Computed values

clean Si(001)-2×1, band of the scissor of NH2 bonded to Si (one mode per cell) at the reacting site after the step NH3(g) → NH2* + H* (at the two atoms of one dimer (bare Si and bare Si)), 2.4 nm² cell / PBEsol (remark: not checked against measurements; the product may have lower forms; rough, from few k-points) / IR intensity per cell summed over both in-plane directions 18 km/mol
low-cristobalite SiO2(101) (single-silanol coverage: 4.9 nm⁻²), band of the bend of OH bonded to Hf and Si (the lower in wavenumber of 2 such; one mode per cell) at the reacting site before the step Hf-O-H* + HfCl4 → Hf-O-HfCl3* + HCl (earlier: HfCl4 binds at O-H and loses Cl as HCl, then H2O replaces the grafted group's Cl with OH, releasing HCl (three times)), 1.6 nm² surface cell / rev-vdW-DF2 (remark: not checked against measurements; less sure, as it couples to atoms that were held) / infrared intensity I⊥ (per cell, field perpendicular to the surface plane) 22 km/mol